First-principles data

formula	case	theory	remark	isotropic hyperfine coupling constant of ¹⁷⁷Hf [MHz]	axial part (A∥ − A_iso)/2 of the ¹⁷⁷Hf hyperfine tensor [MHz]
ferroelectric orthorhombic HfO2	Sc–Zr defect pair (Sc_Hf–Zr_Hf), charge 0, spin 1/2, about C1 symmetry, nucleus: Hf with 7 O at 2.02 to 2.25 Å, 2.25 Å from the atom with the most spin	DD-PBE0 on HSE06 geometries	the electron may be partly the host's own; the isotropic part lacks core polarization	-14.6	-0.69